formula & symmetry & case & measured & functional & remark & result \\
\hline
CsCl-type LiAg & Pm-3m & +2% biaxial strain in the (110) plane & unstrained LiAg (CsCl type, Pm-3m): density = 5.99 g/cm³ & DFT (PBEsol) & - & ρ 6.239 g cm⁻³; avg. NN distance r_NN 2.673 Å; shortest bond length from Li to its first coordination sphere 2.673 Å; longest Li bond length in the first coordination shell 2.743 Å; ε_zz (z normal to the (110) plane) -1.920 % \\
tetragonal ordered AlAs₀.₅Sb₀.₅ & #115 & (001) plane strained biaxially by -1% & - & DFT (PBEsol) & - & lowest optical phonon frequency at Γ (imaginary shown as negative) 72.87 1/cm \\
orthorhombic ordered Nb₀.₅Ta₀.₅W & #35 & - & - & PET-OMat-S (machine-learned potential) & - & lowest optical phonon frequency at Γ (imaginary shown as negative) 81.68 1/cm \\
InGa2AlAs4 & P-4m2 & on the lattice of InGa2AlP4 & - & PBE+D3 & - & electron effective mass 0.08 m0 \\
B3 beryllium telluride & - & uniaxially strained by -1% along [111] & - & PW91 & - & directional harmonic mean hole mass ⟨1/m_h*⟩⁻¹ 0.286 m0; strain-induced change in total energy 0.842 meV per atom; σ (uniaxial, tension positive) -1.161 GPa \\
B3 aluminium arsenide & - & 8 GPa & AlAs (F-43m) at ambient pressure: shear modulus = 42.4 GPa, Young's modulus = 116 GPa; AlAs (zinc blende, F-43m) at ambient pressure: C11 = 119.3 GPa (300 K), C12 = 57.2 GPa (300 K), C44 = 57.2 GPa (300 K) & DFT (PBEsol) & - & isotropic shear modulus μ (Hill approximation) 40.24 GPa; E_Hill 107.0 GPa; C11 136.8 GPa; C12 87.75 GPa; C44 56.06 GPa \\
hexagonal LiAuGe & #194 & - & - & MACE-MPA-0 (machine-learned potential) & without LO-TO splitting & top zone-centre optical mode 311 1/cm \\
wurtzite aluminium nitride & #186 & 2 GPa & AlN (wurtzite, P63mc) at ambient pressure: band gap = 6.1 eV (0 K) & HSE06 hybrid DFT & - & calculated E_g (direct) 5.652 eV \\
Nb4CN3 & P4/mmm & - & - & WC & - & volume per atom 10.7 A^3/atom \\
tetragonal ordered Sc₀.₅In₀.₅N & #123 & [001], [110] shear strain component = +5.4% & - & GW (G0W0 from PBE) & - & calculated E_g (direct) 0.980 eV \\
trigonal Hf₂TaC₂N & #164 & - & - & SevenNet-l3i5 (machine-learned potential) & - & volume per atom 11.8 A^3/atom \\
rhombohedral NaSbN₂ & #166 & - & - & DFT (PBEsol) & - & volume per atom 12.6 A^3/atom \\